{"compound": "rhombohedral Hf4CN3", "space_group": "No. 166", "system": "uniaxially strained by +3% along [0001]", "method": "r2SCAN+rVV10", "DOS near E_F (about ±0.2 eV) [states/eV per atom]": 0.258}